Calculated properties

| compound | space group | theory | remark | ΔHf [eV/atom] |
|---|---|---|---|---|
| Ba2SrSiO5 | I4/mcm, #140 | r2SCAN | - | -3.12 |
| MoIr2Al | P4/mmm, #123 | SCAN+rVV10 | - | -0.80 |
| WRu3 | Pmmn, #59 | LDA | doubtful: it includes the strain energy of another functional's geometry | -0.04 |
| Ir3Ga2Al | P4/mmm, #123 | LDA | - | -0.60 |